{"compound": "an intermediate of the gas-phase ligand exchange MoO2I2 + BCl3 → MoO2ClI + BCl2I", "system": "singlet, with both the old and the new bonds", "method": "PW6B95-D3(BJ)//ωB97X-D3(BJ)", "remark": "not checked against measurements", "298 K enthalpy referenced to the isolated reactants [kJ mol⁻¹]": 43.0}
{"compound": "intermediate of the gas-phase addition Nb((CH3)3CN)(N(CH3)2)3 + BCl3 → Nb(BCl2NC(CH3)3)(N(CH3)2)3Cl", "system": "spin singlet, original and newly formed bonds coexisting", "method": "ωB97M-V//ωB97X-D3(BJ)", "remark": "not checked against measurements", "298 K enthalpy referenced to the isolated reactants [kJ mol⁻¹]": -137.9}
{"compound": "the product complex of the gas-phase protolysis HfCl3F + HCl → HfCl4 + HF", "system": "singlet", "method": "r2SCAN-D4//ωB97X-D3(BJ)", "remark": "not checked against measurements", "298 K enthalpy referenced to the isolated reactants [kJ mol⁻¹]": -3.6}
{"compound": "prereaction complex for the ligand exchange VCl4(g) + SiH3N(CH3)2(g) → V(N(CH3)2)Cl3(g) + SiH3Cl(g)", "system": "2S+1 = 2", "method": "r2SCAN-D4//ωB97X-D3(BJ)", "remark": "not checked against measurements", "298 K enthalpy referenced to the isolated reactants [kJ mol⁻¹]": -40.1}